{"formula": "a-InGaZnO4 (low density, 5.24 g/cc)", "case": "O atom (bonded to 2 In and 1 Ga; 3.81 Å from the defect) at an O vacancy holding one H (charge +1; as H on metal; the missing O was bonded to 1 In, 1 Ga and 1 Zn; nearest metals In at 2.1 Å, Zn at 2.4 Å, Ga at 3.3 Å, In at 3.5 Å and Zn at 3.7 Å)", "xc": "r2SCAN", "remark": "not checked against measurements; a learned potential made the glass; includes a lasting rearrangement of the glass; without the cell's charged background, about 0.2 eV higher per unit of positive charge; with the core hole its sign may differ", "O 1s binding energy shift in the initial-state approximation, relative to the O mean in the pristine film [eV]": -0.38, "initial-state oxygen 1s core-electron binding energy minus that of the same atom without the defect [eV]": 0.05}